DFT results

cubic Mo in Im-3m, randomly placed V atoms on Mo sites, 6.0 defects per 100 lattice sites
functional: LDA on PBEsol geometries
Fermi-level DOS per atom: 0.53 states/(eV atom)